Compound  Space group  System  Functional  Remark  Result
Hg7SeTe6  Cm  neutral Hg-on-Te antisite (site 4 of 6), 42-atom cell, from the pure elements  PET-OMAD-S (machine-learned potential)  -  energy of formation 1.33 eV
Ge1 Ni3 Pt1 Si3  No. 146  antimony-for-germanium substitution, 1 in 4  hybrid DFT (HSE06)  doubtful: the average over energy may be far from the value at the Fermi level itself, and can even change the other way  near-Fermi-level density of states (DOS, window half-width ≈ 0.4 eV) 0.215 states/eV per atom
Co3 Mn2 Ta1  No. 65  (010) facet, 6.2 Å film  DFT (r2SCAN)  -  magnetic moment 1.73 μB per atom
Au2 Ni4 Sn7  No. 12  (100) facet, 13.2 Å film  optPBE-vdW  doubtful: it includes the strain energy of another functional's geometry  surface formation energy 0.81 J m⁻²
Ba2 Si1  No. 62  (001) facet, 10.0 Å film  optB88-vdW  doubtful: it includes the strain energy of another functional's geometry  surface formation energy 0.50 J m⁻²
Cs2LaAgI6  -  (10-10) film, about 7 Å thick, with Br for the outermost I  HSEsol  -  theoretical Eg (direct) 3.835 eV
Pd2 Ti1 V5  No. 115  tantalum-for-titanium substitution, 1 in 4  DFT (r2SCAN)  -  substitution energy 0.48 eV
Ag1 Au1 O16 P4 Rh2  No. 12  -  DFT (PBEsol)  -  magnetic moment 0.00 μB per atom
As3 Ga6 P2 Sb1  No. 25  magnesium-for-gallium substitution (site 1 of 4), 1 in 12  PET-MAD-S 1.6 (machine-learned potential)  -  substitution energy 0.24 eV
C5 Si2 Ti2 W1  No. 160  neutral antisite tungsten on the silicon sublattice (site 1 of 2), 40-atom cell, from the pure elements  DFT (r2SCAN)  -  energy of formation 1.40 eV
L12 MnPt3  No. 221  silicon-for-manganese substitution, 1 in 8  MS1  doubtful: it includes the strain energy of another functional's geometry  substitution energy 0.73 eV
Ge4 Mo3 Ru1  No. 146  -  PET-OMAD-S (machine-learned potential)  -  cell volume per atom 14.8 Å³ per atom
C1 Se1 Y2  No. 194  chlorine-for-selenium substitution, 1 in 8  DFT (r2SCAN)  -  substitution energy -0.27 eV
In4 N5 Sc1  No. 87  (100) facet, 14.6 Å film  SCAN+rVV10  doubtful: it includes the strain energy of another functional's geometry  surface formation energy 1.49 J m⁻²
Te8 Ti1 Zr3  No. 12  neutral tellurium vacancy (site 1 of 4), 24-atom cell  r2SCAN+SOC  -  near-Fermi-level density of states (DOS, window half-width ≈ 0.4 eV) 0.474 states/eV per atom
Pd6SiSb2  P-62m  (10-10) surface, 12.1 Å film  hybrid DFT (HSE06)  -  E_vac − EF 4.69 eV
S1 Zr1  No. 129  iridium-for-zirconium substitution, 1 in 16  DFT (r2SCAN)  doubtful: the cells may differ in a second way, such as a distortion that only some of them made, so their differences needn't come from the stated change  near-Fermi-level density of states (DOS, window half-width ≈ 0.4 eV) 0.485 states/eV per atom
Ga2 Ru3 V3  No. 160  -  hybrid DFT (HSE06)  -  near-Fermi-level density of states (DOS, window half-width ≈ 0.2 eV) 0.315 states/eV per atom
Fe1 Ru1 Sc1 Ta1  No. 216  -  DFT (PBEsol)  doubtful  avg. Fermi velocity vF 2.759 10⁵ m/s
Al1 C1 Cr1 Ta1  No. 187  neutral native aluminum interstitial, 32-atom cell  DFT (r2SCAN)  -  near-Fermi-level density of states (DOS, window half-width ≈ 0.4 eV) 0.445 states/eV per atom; electron spin polarization in an energy window around EF 14.14 %; largest atomic spin magnetic moment 1.931 μB
Co1 Sc2 Si2  No. 12  (010) facet, 5.9 Å film  hybrid DFT (HSE06)  doubtful: it includes the strain energy of another functional's geometry  surface formation energy 2.16 J m⁻²
InAlCl6  C2  sheet, 1 layer  HSE06+D3  -  ⟨dNN⟩ 2.356 Å; z_max − z_min of the atomic positions 2.745 Å; lattice parameter a 6.233 Å
Cl6 Cs1 Li1 Te1  No. 149  (11-20) facet, 6.6 Å film  DFT (LDA)  doubtful: it includes the strain energy of another functional's geometry  surface formation energy 0.34 J m⁻²
B1 Fe2  No. 140  -  PBEsol+DMFT  -  maximum long-time d-shell magnetic moment in the paramagnetic phase 0.864 μB; largest instantaneous d-shell moment m_inst 1.933 μB
Pt6Cu5As  Immm  (001) surface, 5.9 Å film  DFT (r2SCAN)  -  surface formation energy 2.08 J m⁻²
Mg3Cd3S4Te2  Pm  neutral S vacancy (next to 3 Cd and 1 Mg), 24-atom cell  hybrid DFT (HSE06)  -  theoretical maximum bandgap in the neighbourhood of the Fermi energy 1.365 eV; theoretical energy gap between occupied and unoccupied states 1.365 eV
Mg5Sc3  I4/mmm  -  MACE-MPA-0 (machine-learned potential)  -  cell volume per atom 22.9 Å³ per atom
Pt2 Sn1 Sr2  No. 2  -  hybrid DFT (HSE06)  -  near-Fermi-level density of states (DOS, window half-width ≈ 0.4 eV) 0.391 states/eV per atom
Cd1 Cl6 K4  No. 167  neutral lithium in an interstitial position, 44-atom cell  hybrid DFT (HSE06)  doubtful  net spin magnetization integrated over the cell 1 μB; largest atomic spin magnetic moment 0.139 μB
Cd1 Pb1 Se4 Sn2  No. 6  neutral native tin interstitial, 32-atom cell, from the pure elements  rVV10  -  energy of formation 1.04 eV
Ca5Pd2  C2/c  -  r2SCAN+D3(BJ)-ATM  -  cell volume per atom 29.5 Å³ per atom
Rh1 Si2 Y2  No. 12  -  PET-MAD-S 1.6 (machine-learned potential)  -  cell volume per atom 19.7 Å³ per atom